DFT results

Co5CuAl6 (Cmmm), neutral vacant aluminum site (Va_{Al}) (next to 6 Al, 6 Co and 2 Cu), 36 atoms per supercell by GGA-PBEsol → max. displacement of host atoms 0.173 angstrom
CoRu3Ag6Cu6 (Pm) by GGA-PBEsol → DOS near EF (about ±0.4 eV) 0.730 states/eV per atom, spin polarization around the Fermi energy -14.18 %, largest local magnetic moment (spin contribution) 1.593 μ_B, mixing energy relative to Co2Ag3Cu3 and Ru2Ag3Cu3 in the R-3m structure 4.303 meV per atom
Hf3Pd2In3(10-10) surface (P-62m), d_slab = 12.9 Å by GGA-PBEsol → specific surface energy 1.85 J/m2
phi-AgIn2 (I4/mcm), sodium replacing silver (Na_{Ag}), 25% Na-doped by HSE → DOS near EF (about ±0.4 eV) 0.340 states/eV per atom